| Formula | Symmetry | System | Method | Remark | Result |
|---|---|---|---|---|---|
| Au₂InGa₂ | P6₃/mmc, hexagonal | (101̄1) single crystal, transport along [1̄21̄0], fully diffuse surface scattering (p = 0) | r2SCAN + a Boltzmann size-effect model | not checked against measurements; its bulk resistivity comes from a calculation that missed its lab check | thin-film resistivity at 295 K and 5 nm thickness 19.3 micro-ohm cm; thin-film resistivity at 295 K and 10 nm thickness 14.7 micro-ohm cm; thin-film resistivity at 295 K and 20 nm thickness 12.1 micro-ohm cm |
| zinc-blende Si₀.₅Ge₀.₅ | - | Mnᵢ center, atomically ordered alloy, net magnetization 5 μB/cell (q = +2), 4 μB/cell (q = +1) | r2SCAN | this method missed its lab check | (2+/+) level relative to the valence band maximum 0.05 eV; (2+/+) level's depth below the conduction band minimum 0.72 eV |